| Compound | Symmetry | Theory | Energy of mixing from LiCdAs and LiZnAs in the F-43m structure [meV/atom] |
|---|---|---|---|
| Li$_2$ZnCdAs$_2$ | P-4m2 | PBE+D3(BJ)+U | 7.348 |